First-principles data

formula  space group  functional  magnetization M [μB per atom]
KMnCoGa$_{2}$P  P4/nmm  r2SCAN  0.00
CrSnF$_{7}$ (chromium tin fluoride)  P4/mbm  r2SCAN+U+rVV10  0.00
CdBeO2  I-42d  r2SCAN  0.00
pyrite-type MgTe$_{2}$  -  r2SCAN+rVV10  0.00